First-principles data

Q: What does MACE-MPA-0 (machine-learned potential) give for Cr₄MnMgSe₈ in F-43m?
A: The polycrystalline P-wave velocity is 4.290 km/s, the transverse sound velocity vt of the polycrystalline aggregate is 2.021 km/s and the Debye temperature from elastic constants is 241.3 K.

Q: What does PET-OMAD-S (machine-learned potential) give for GaCuRh₂ in Fm-3m?
A: The polycrystalline P-wave velocity is 5.279 km/s, the transverse sound velocity vt of the polycrystalline aggregate is 2.685 km/s and the Debye temperature from elastic constants is 382.1 K.

Task: estimate the SevenNet-l3i5 (machine-learned potential) result for Co₄MoHf in F-43m.
Answer: polycrystalline P-wave velocity 5.471 km/s, transverse sound velocity vt of the polycrystalline aggregate 2.591 km/s and Debye temperature from elastic constants 370.9 K

Q: What does PBEsol give for Ga₄ScZr₂HfSb₄ in Imm2?
A: The polycrystalline P-wave velocity is 4.295 km/s, the transverse sound velocity vt of the polycrystalline aggregate is 2.288 km/s and the Debye temperature from elastic constants is 275.5 K.

Task: estimate the SevenNet-0 (machine-learned potential) result for In₂Ni in Fm-3m.
Answer: polycrystalline P-wave velocity 3.538 km/s, transverse sound velocity vt of the polycrystalline aggregate 1.554 km/s and Debye temperature from elastic constants 192.6 K

Task: estimate the LDA result for ScSr₂ in I4/mmm.
Answer: polycrystalline P-wave velocity 3.545 km/s, transverse sound velocity vt of the polycrystalline aggregate 1.997 km/s and Debye temperature from elastic constants 200.4 K

Task: estimate the rigid-ion Morse (force field) result for Ba2TiGeO6 in Fm-3m.
Answer: polycrystalline P-wave velocity 6.724 km/s, transverse sound velocity vt of the polycrystalline aggregate 3.731 km/s and Debye temperature from elastic constants 534.4 K

Q: What does PBEsol give for InSi₃C₃N in Pm?
A: The polycrystalline P-wave velocity is 9.146 km/s, the transverse sound velocity vt of the polycrystalline aggregate is 5.471 km/s and the Debye temperature from elastic constants is 802.9 K.

Task: estimate the PET-OMat-S (machine-learned potential) result for Mo3In in Pm-3n.
Answer: polycrystalline P-wave velocity 5.542 km/s, transverse sound velocity vt of the polycrystalline aggregate 2.826 km/s and Debye temperature from elastic constants 369.2 K

Task: estimate the PET-OMAD-S (machine-learned potential) result for IrMoNb₂ in Fm-3m.
Answer: polycrystalline P-wave velocity 5.185 km/s, transverse sound velocity vt of the polycrystalline aggregate 2.428 km/s and Debye temperature from elastic constants 322.7 K

Q: What does PBEsol give for Zn₄CuAg in C2/m?
A: The polycrystalline P-wave velocity is 4.260 km/s, the transverse sound velocity vt of the polycrystalline aggregate is 1.917 km/s and the Debye temperature from elastic constants is 268.5 K.

Q: What does AM05 give for Mg₂SiGeSb₄ in I-4?
A: The polycrystalline P-wave velocity is 4.015 km/s, the transverse sound velocity vt of the polycrystalline aggregate is 2.106 km/s and the Debye temperature from elastic constants is 223.7 K.

Q: What does PBEsol give for RuPt3 in Pm-3m?
A: The polycrystalline P-wave velocity is 4.880 km/s, the transverse sound velocity vt of the polycrystalline aggregate is 2.494 km/s and the Debye temperature from elastic constants is 340.5 K.

Task: estimate the PBEsol result for PbMn₂ in P6₃/mmc.
Answer: polycrystalline P-wave velocity 3.495 km/s, transverse sound velocity vt of the polycrystalline aggregate 1.687 km/s and Debye temperature from elastic constants 222.5 K

Task: estimate the PET-MAD-S 1.6 (machine-learned potential) result for Au₅La in F-43m.
Answer: polycrystalline P-wave velocity 2.977 km/s, transverse sound velocity vt of the polycrystalline aggregate 1.063 km/s and Debye temperature from elastic constants 131.3 K

Q: What does PBEsol give for SnGe₃RuP₄ in P1?
A: The polycrystalline P-wave velocity is 5.966 km/s, the transverse sound velocity vt of the polycrystalline aggregate is 3.510 km/s and the Debye temperature from elastic constants is 435.8 K.

Task: estimate the PBEsol result for MoTa₂CN₂ in Pm.
Answer: polycrystalline P-wave velocity 6.642 km/s, transverse sound velocity vt of the polycrystalline aggregate 3.733 km/s and Debye temperature from elastic constants 553.9 K

Task: estimate the PBEsol result for Zn₂Ba₄AsP₃ in Cm.
Answer: polycrystalline P-wave velocity 3.818 km/s, transverse sound velocity vt of the polycrystalline aggregate 2.071 km/s and Debye temperature from elastic constants 226.5 K

Task: estimate the SevenNet-0 (machine-learned potential) result for ZrK₂TeO₆ in Fm-3m.
Answer: polycrystalline P-wave velocity 7.505 km/s, transverse sound velocity vt of the polycrystalline aggregate 4.441 km/s and Debye temperature from elastic constants 614.6 K

Q: What does SevenNet-0 (machine-learned potential) give for RhLi₂Sb in F-43m?
A: The polycrystalline P-wave velocity is 4.218 km/s, the transverse sound velocity vt of the polycrystalline aggregate is 1.757 km/s and the Debye temperature from elastic constants is 237.4 K.

Task: estimate the PET-MAD-S 1.6 (machine-learned potential) result for AlYLaCd in F-43m.
Answer: polycrystalline P-wave velocity 4.027 km/s, transverse sound velocity vt of the polycrystalline aggregate 2.174 km/s and Debye temperature from elastic constants 241.2 K

Task: estimate the PBEsol result for AgZnY₆ in I4/mmm.
Answer: polycrystalline P-wave velocity 4.010 km/s, transverse sound velocity vt of the polycrystalline aggregate 2.264 km/s and Debye temperature from elastic constants 250.2 K

Task: estimate the PBEsol result for WVGe₂Si₂ in C2/m.
Answer: polycrystalline P-wave velocity 6.681 km/s, transverse sound velocity vt of the polycrystalline aggregate 4.169 km/s and Debye temperature from elastic constants 571.1 K

Task: estimate the PET-OMAD-S (machine-learned potential) result for Ir₂ZnSe₄ in Fd-3m.
Answer: polycrystalline P-wave velocity 4.013 km/s, transverse sound velocity vt of the polycrystalline aggregate 2.045 km/s and Debye temperature from elastic constants 250.1 K